Simulation summary

r2SCAN run on In4Sn5Bi (P4/mmm) finished: reflectance (λ = 450 nm) = 85 %, reflectance (λ = 550 nm) = 85 %, reflectance (λ = 633 nm) = 83 %, reflectance (λ = 650 nm) = 83 %
r2SCAN run on Mn3 Nb4 Ru1 (No. 47) finished: mean Bader charge on niobium atoms = 0.85 e, mean Bader charge on manganese atoms = -0.67 e, mean Bader charge on ruthenium atoms = -1.37 e
r2SCAN+U+rVV10 shifted to the HSE06 gap run on Cl12 Ge5 Mn1 (No. 12) finished: n(589 nm, E ⊥ ab) = 2.17, refractive index nb at 589 nm = 2.29, refractive index for 589 nm light polarised parallel to the a-axis = 2.29
r2SCAN+rVV10 run on Zn(H2SO4)2(HSO4)2 (P21/c) finished: bulk modulus = 25 GPa
r2SCAN run on Cu1 In2 Sc1 (No. 139) finished: mean Bader charge on scandium atoms = 1.44 e, mean Bader charge on copper atoms = -0.67 e, mean Bader charge on indium atoms = -0.39 e
r2SCAN run on Al4 Au1 La2 Pt3 (No. 115) finished: shear modulus G = 22.9 GPa, Young's modulus E = 64.7 GPa, ν = 0.41, ρ = 9.76 g/cm³, inverse volume compressibility = 119 GPa, universal anisotropic index = 3.5
r2SCAN run on Ag2HfF6 (P-62m) finished: CBM effective mass = 0.56 m_0
r2SCAN+U run on Ge1 Mn1 O5 Pr1 (No. 2) finished: max. spin moment in a sphere (excl. 4f moments) = 3.31 μB